{"formula": "Mn₃Sn₂(101̄1) slab", "sg": "R3̄m", "case": "4.5 Å film", "xc": "DFT-PBEsol", "remark": "not the ground state; doubtful: the cells may be in different spin or electronic states, so their differences needn't come from the stated change", "surface formation energy [J/m2]": 1.2}